First-principles data

Ba3VSe5 in No. 140
functional: MACE-MPA-0+D3(BJ) (machine-learned potential)
remark: without LO-TO splitting
highest-frequency Γ mode without LO–TO splitting: 312 cm^-1

Ni7Al in No. 139, under biaxial strain of +1.5% in the (100) plane
functional: HSE06
remark: doubtful
strain energy: 1.191 meV per atom
mean in-plane stress σ∥ (positive = tensile): 3.127 GPa

CoGe2 in No. 12
functional: BLYP
DOS near EF (about ±0.2 eV): 0.499 states/eV per atom

Mg2C3 in C2/m, +3% biaxial strain in the (100) plane, other dimensions held
functional: PET-MAD-S 1.6 (machine-learned potential)
lowest zone-center optical phonon frequency (negative if imaginary): 205.8 cm^-1

MgTiRuIr in No. 216
functional: OFR2
computed band gap: 0.00 eV

PdCuIn2 in No. 123
functional: PBEsol
mean atomic volume: 16.8 Å³/atom

CaTiPt2Ge in I-4m2
functional: HSE06
computed band gap: 0.00 eV

Ge2BiInTe5 in No. 8
functional: vdW-DF2
formation energy per atom: -0.14 eV per atom

LaTaO4 in No. 88, under biaxial strain of +2.4% in the (001) plane
functional: PBEsol
strain energy: 12.02 meV per atom
mean in-plane stress σ∥ (positive = tensile): 5.549 GPa

Li4BaN2 in No. 141
functional: PBEsol+D3
formation energy per atom: -0.67 eV per atom

Cs2SbOF5 in I4mm
functional: PBEsol
electron effective mass m*: 0.81 m_0

Mg2ScGe in No. 123
functional: PBEsol
orientation-averaged ρλ product: 14.83 10⁻¹⁶ Ω m²
in-plane ρ0 × λ (⊥ c): 14.00 10⁻¹⁶ Ω m²
ρλ product along [001]: 16.82 10⁻¹⁶ Ω m²
Poisson's ratio (Voigt–Reuss–Hill average): 0.192
longitudinal sound velocity vl (polycrystalline): 5.994 km/s
aggregate shear-wave velocity VS: 3.702 km/s

orthorhombic Bi2SiO5 in No. 36, ε_[100] = -2%, uniaxial
functional: PBEsol
remark: without LO-TO splitting
highest-frequency Γ mode without LO–TO splitting: 1004 cm^-1

PbZrO3 in No. 74
functional: PBEsol
remark: without LO-TO splitting
highest-frequency Γ mode without LO–TO splitting: 767 cm^-1

CaYSe2 in P4/mmm
functional: optB88-vdW
mean atomic volume: 24.8 Å³/atom

ZrCu2Ga in No. 225, ε_[111] = -1.5%, uniaxial
functional: r2SCAN
lowest zone-center optical phonon frequency (negative if imaginary): 136.9 cm^-1

Y2GeMoO8 in No. 82
functional: HSE06
density ρ: 5.523 g/cm^3
mean distance to the closest neighbouring atom: 1.866 Å
unit-cell edge length a: 5.084 Å
unit-cell parameter c: 11.04 Å
mean separation ⟨d⟩ between yttrium and its 8 closest neighbors: 2.356 Å

GaAl3P3Sb in No. 38
functional: PBEsol
remark: without LO-TO splitting
highest-frequency Γ mode without LO–TO splitting: 412 cm^-1

SnMn2S6 in No. 164
functional: HSE06
maximum spin magnetic moment on a single atom: 3.563 μ_B

HfPtSi in No. 216
functional: PET-MAD-S 1.6+D3(BJ) (machine-learned potential)
longitudinal sound velocity vl (polycrystalline): 4.720 km/s
aggregate shear-wave velocity VS: 2.390 km/s
Debye temperature from elastic constants: 302.3 K

PbSn4Te5 in No. 166
functional: PBEsol
mean atomic volume: 31.6 Å³/atom

LaIrH6 in No. 166
functional: MACE-MPA-0 (machine-learned potential)
second-order elastic constant C44: 24.70 GPa
Poisson's ratio (Voigt–Reuss–Hill average): 0.282
longitudinal sound velocity vl (polycrystalline): 3.970 km/s
aggregate shear-wave velocity VS: 2.189 km/s
Debye temperature from elastic constants: 342.5 K

Cd2SiSeS3 in No. 1
functional: r2SCAN
remark: doubtful
directional harmonic mean hole mass ⟨1/mh*⟩⁻¹: 0.760 m_0

CdZn3SeTe3 in No. 25
functional: r2SCAN+rVV10
mean atomic volume: 28.1 Å³/atom

K2NiF4-type Ba2SnO4, shear strain of +4.5% between the [001] and [100] directions
functional: LDA
lowest zone-center optical phonon frequency (negative if imaginary): 96.58 cm^-1

NbMoPt4 in No. 47
functional: r2SCAN
formation energy per atom: -0.58 eV per atom

CoPSe in No. 31
functional: PBEsol
Debye temperature from elastic constants: 549.1 K

Ta3W4Ti in No. 25
functional: PET-OMAD-S (machine-learned potential)
mean atomic volume: 16.6 Å³/atom

Tl2ThSnS4 in P2/m
functional: r2SCAN
mean atomic volume: 28.2 Å³/atom

KNaSnF6 in No. 149
functional: r2SCAN
density ρ: 3.153 g/cm^3
mean distance to the closest neighbouring atom: 2.089 Å
unit-cell edge length a: 5.753 Å
average of the 6 shortest interatomic distances from the Sn site: 1.977 Å

MgCd4S2Se3 in No. 160, ε_[0001] = -1.5%, uniaxial
functional: PET-MAD-S 1.6+D3(BJ) (machine-learned potential)
mean atomic volume: 26.3 Å³/atom

SrSn2Te3 in No. 164
functional: PBEsol
computed band gap: 0.56 eV